Simulation summary

Q: What does GGA-PBEsol give for cobalt (Co) (Fm-3m)?
A: The elastic Debye temperature θD is 535.7 K.
Measurements on it find a Debye temperature of 410 K (cubic).

Q: What does LDA give for Cu2InScO4 (P2/m)?
A: The elastic Debye temperature θD is 381.1 K.

Task: estimate the GGA-PBE result for ordered In0.5Al0.5P (P3m1).
Answer: elastic Debye temperature θD 371.2 K

Task: estimate the PET-MAD-S 1.6 (machine-learned potential) result for ordered Si0.5Ge0.5 (P63/mmc).
Answer: elastic Debye temperature θD 336.9 K

Task: estimate the GGA-PBE result for CdZn5S5Se (P3m1).
Answer: elastic Debye temperature θD 303.3 K

Q: What does PET-OMAD-S (machine-learned potential) give for Ga5AlAs6 (Cm)?
A: The elastic Debye temperature θD is 312.2 K.

Task: estimate the GGA-PBE result for ordered Hf0.75Ti0.25Se2 (Pmm2).
Answer: elastic Debye temperature θD 130.5 K

Q: What does GGA-PBE give for rock-salt scandium monoselenide?
A: The elastic Debye temperature θD is 337.9 K.

Q: What does GGA-PBEsol give for NaTlZn2F6 (Pmm2)?
A: The elastic Debye temperature θD is 302.9 K.

Task: estimate the LDA result for BiInGa2O6 (P-3m1).
Answer: elastic Debye temperature θD 423.2 K

Task: estimate the GGA-PBE result for Ga3PAs2 (I-4m2).
Answer: elastic Debye temperature θD 350.4 K

Q: What does PET-MAD-S 1.6 (machine-learned potential) give for 2H-germanium (2H diamond input geometry)?
A: The elastic Debye temperature θD is 312.5 K.
Measurements on Ge (diamond, Fd-3m) find a Debye temperature of 374 K (300 K).

Task: estimate the GGA-PBEsol result for Al2PAs (P3m1).
Answer: elastic Debye temperature θD 434.8 K

Task: estimate the GGA-PBE result for hexagonal diamond (carbon).
Answer: elastic Debye temperature θD 2235 K
Measurements on C (diamond, Fd-3m) find a Debye temperature of 1840 K (approximate value).

Q: What does Stillinger-Weber (force field) give for CdHgZn2S4 (P3m1) (P3m1 ordering, 30% unlike pairs)?
A: The elastic Debye temperature θD is 292.2 K.

Q: What does GGA-PBE give for MgSc2SiO6 (P-6m2)?
A: The elastic Debye temperature θD is 550.1 K.

Task: estimate the PBEsol+D3(BJ) result for BaAlGa (P-6m2).
Answer: elastic Debye temperature θD 261.9 K

Task: estimate the GGA-PBE result for ordered Mg0.5Zn0.5O (Cm).
Answer: elastic Debye temperature θD 475.1 K

Q: What does PET-OMat-S (machine-learned potential) give for ordered Ge0.2Si0.8 (C2/m)?
A: The elastic Debye temperature θD is 527.5 K.

Task: estimate the PET-MAD-S 1.6 (machine-learned potential) result for Al6AsSb5 (Cm).
Answer: elastic Debye temperature θD 287.5 K

Q: What does EAM (force field) give for TaW (Pm-3m)?
A: The elastic Debye temperature θD is 311.1 K.

Task: estimate the GGA-PBEsol result for NaMoSO (R3m).
Answer: elastic Debye temperature θD 458.6 K

Task: estimate the PW91 result for Zn4TeSe2S (P-42m).
Answer: elastic Debye temperature θD 252.8 K

Task: estimate the optB88-vdW result for GeHfN2 (R-3m).
Answer: elastic Debye temperature θD 471.0 K